Computed values

amorphous In-Ga oxide (In:Ga = 3:1), In atom (bonded to 6 O; 3.05 Å from the defect) at interstitial H (charge +1; as a hydroxyl; nearest metals Ga at 2.3 Å, In at 2.6 Å, In at 2.8 Å, In at 3.0 Å and In at 3.0 Å) / HSE06 on r2SCAN geometries (remark: such values missed their lab check, which had only other elements; a learned potential made the glass) / ¹¹⁵In C_Q: -399 MHz
polar orthorhombic ZrO2 (No. 29) with 3.12% of the anions replaced by N and 1.56% of the O sites vacant to balance charge, stress-free Zr32O61N2 supercell, uniform ferroelectric switching through the tetragonal phase / HSE06 on r2SCAN+rVV10 geometries (remark: not checked against measurements) / polarization reversal barrier: 32.1 meV per formula unit
cleavage of fluorine from surface-bound AlClF2, with AlClF and F both staying adsorbed, on RuAl(100) terminated by aluminum / r2SCAN+rVV10//rev-vdW-DF2 (remark: this method puts whole depositions too far uphill) / Δ_rE for separately adsorbed species: 1.20 eV
NH* on Si-terminated tetragonal MoSi2(112), 1.24 nm² surface supercell / r2SCAN+rVV10//rev-vdW-DF2 (remark: not checked against measurements; the surface itself rearranges) / adsorbate formation energy averaged over the layer, 7.3 nm⁻², with chemical potentials set by NH3(g) and H2(g): -0.55 eV / adsorbate formation energy averaged over the layer, 9.7 nm⁻², with chemical potentials set by NH3(g) and H2(g): -0.49 eV / adsorbate formation energy averaged over the layer, 12.1 nm⁻², with chemical potentials set by NH3(g) and H2(g): -0.43 eV / adsorbate formation energy averaged over the layer, 16.9 nm⁻², with chemical potentials set by NH3(g) and H2(g): -0.09 eV